DFT results

Calculations on the gas-phase reaction In(iPr-amd)3 + H2O → In(OH)(iPr-amd)2 + HiPr-amd (iPr-amd: N,N'-diisopropylacetamidinato) with PBE0-D3(BJ) (remark: not checked against measurements; the saddle lies below the separated products; the barrier from the reactants' complex may be much higher) yield a one-step activation enthalpy at 298 K relative to the separated reactants of 1.4 kJ mol⁻¹ and an Eyring activation entropy of one step at 298 K and 1 bar, with separated reactants as reference of -177 J/(mol K).

With ωB97M(2)//PBE0-D3(BJ), we obtain for the gas-phase reaction Te(OiPr)2 → Te(OH)(OiPr) + propene (remark: not checked against measurements) a single-step barrier height in enthalpy at 298 K of 236.4 kJ mol⁻¹.

With ωB97M-V//ωB97X-D3(BJ), we obtain for the gas-phase formation of ZnClI and HCl from ZnCl₂ and HI by protonolysis (remark: this method missed its lab check on activation energies) an enthalpic barrier at 298 K from infinitely separated reactants along the singlet reaction path of 5.8 kJ mol⁻¹.

Calculations on the exchange reaction SiH₂Cl₂(g) + BH₃(g) → SiH₃Cl(g) + BH₂Cl(g) with CCSD(T)//ωB97X-D3(BJ) (remark: not checked against measurements) yield an enthalpic barrier at 298 K from infinitely separated reactants along the singlet reaction path of 52.3 kJ mol⁻¹.